Simulation summary

Compound; Symmetry; Method; Effective hole mass parallel to a [m0]; Hole mass parallel to the c-axis [m0]; Hole effective mass along the b axis [m0]
orthorhombic K2AuH; Cmcm; r2SCAN+rVV10; 0.51; 2.7; 8.2